Task: estimate the r²SCAN+SOC result for mobile electrons in boron nitride (P-6m2).
Answer: Seebeck coefficient S at T = 300 K and doping concentration 1e+18 cm⁻³ -660 μV K⁻¹, Seebeck coefficient S at T = 300 K and doping concentration 1e+19 cm⁻³ -462 μV K⁻¹, Seebeck coefficient S at T = 300 K and doping concentration 1e+20 cm⁻³ -266 μV K⁻¹ and Seebeck coefficient S at T = 300 K and doping concentration 1e+21 cm⁻³ -97 μV K⁻¹

Task: estimate the r²SCAN+SOC result for valence-band holes in HgCu₂SiSeS₃ (Cm) (remark: The undoped crystal's own electrons and holes change the coefficient by 10 μV/K or more up to 10¹⁸ per cm³ at 600 K and up to 10¹⁹ at 900 K, and the second set's often at heavier doping and lower temperature too. Those values, of which some even have their sign reversed, hang on the gap, and on giving electrons and holes the same relaxation time. r2SCAN usually makes a gap too narrow. HSE06 gives these bands a gap of 1.39 eV).
Answer: Seebeck coefficient S at T = 300 K and doping concentration 1e+18 cm⁻³ 590 μV K⁻¹, Seebeck coefficient S at T = 300 K and doping concentration 1e+19 cm⁻³ 395 μV K⁻¹, Seebeck coefficient S at T = 300 K and doping concentration 1e+20 cm⁻³ 225 μV K⁻¹ and Seebeck coefficient S at T = 300 K and doping concentration 1e+21 cm⁻³ 107 μV K⁻¹

Task: estimate the HSE06+SOC result for electrons in Zr2NiAs2 (P63/mmc).
Answer: Seebeck coefficient S at T = 300 K and doping concentration 1e+18 cm⁻³ -13 μV K⁻¹, Seebeck coefficient S at T = 300 K and doping concentration 1e+19 cm⁻³ -13 μV K⁻¹, Seebeck coefficient S at T = 300 K and doping concentration 1e+20 cm⁻³ -13 μV K⁻¹ and Seebeck coefficient S at T = 300 K and doping concentration 1e+21 cm⁻³ -18 μV K⁻¹

Task: estimate the r²SCAN+SOC result for mobile electrons in Zn₂HgMgS₄ (I-42m).
Answer: Seebeck coefficient S at T = 300 K and doping concentration 1e+18 cm⁻³ -295 μV K⁻¹, Seebeck coefficient S at T = 300 K and doping concentration 1e+19 cm⁻³ -123 μV K⁻¹ and Seebeck coefficient S at T = 300 K and doping concentration 1e+20 cm⁻³ -33 μV K⁻¹

Q: What does r²SCAN+SOC give for mobile electrons in Sn₂ZrBa₃O₉ (P-3m1)?
A: The Seebeck coefficient S at T = 300 K and doping concentration 1e+18 cm⁻³ is -362 μV K⁻¹, the Seebeck coefficient S at T = 300 K and doping concentration 1e+19 cm⁻³ is -176 μV K⁻¹ and the Seebeck coefficient S at T = 300 K and doping concentration 1e+20 cm⁻³ is -51 μV K⁻¹.

Q: What does HSE06+SOC give for holes in Zn2Sn2Sb3As (C2)?
A: The Seebeck coefficient S at T = 300 K and doping concentration 1e+18 cm⁻³ is 318 μV K⁻¹, the Seebeck coefficient S at T = 300 K and doping concentration 1e+19 cm⁻³ is 158 μV K⁻¹ and the Seebeck coefficient S at T = 300 K and doping concentration 1e+20 cm⁻³ is 69 μV K⁻¹.

Task: estimate the r²SCAN+SOC result for holes in SrPdP2O7 (Imma) (remark: The undoped crystal's own electrons and holes change the coefficient by 10 μV/K or more up to 10¹⁹ per cm³ at 900 K, and the second set's often at heavier doping and lower temperature too. Those values hang on the gap, and on giving electrons and holes the same relaxation time. r2SCAN usually makes a gap too narrow. HSE06 gives these bands a gap of 2.55 eV).
Answer: Seebeck coefficient S at T = 300 K and doping concentration 1e+18 cm⁻³ 666 μV K⁻¹, Seebeck coefficient S at T = 300 K and doping concentration 1e+19 cm⁻³ 468 μV K⁻¹, Seebeck coefficient S at T = 300 K and doping concentration 1e+20 cm⁻³ 267 μV K⁻¹ and Seebeck coefficient S at T = 300 K and doping concentration 1e+21 cm⁻³ 52 μV K⁻¹

Task: estimate the HSE06+SOC result for valence-band holes in RhAsS₄ (C2/m).
Answer: Seebeck coefficient S at T = 300 K and doping concentration 1e+18 cm⁻³ 608 μV K⁻¹, Seebeck coefficient S at T = 300 K and doping concentration 1e+19 cm⁻³ 410 μV K⁻¹, Seebeck coefficient S at T = 300 K and doping concentration 1e+20 cm⁻³ 218 μV K⁻¹ and Seebeck coefficient S at T = 300 K and doping concentration 1e+21 cm⁻³ 71 μV K⁻¹